Ba2MgAlN3 [C2/c, No. 15] was studied in DFT (r2SCAN), where its ΔEf equals -0.96 eV/atom.
MgZr2SnO6 [P21/m] was studied in r2SCAN+rVV10, where its V/N equals 12.6 Å³ per atom.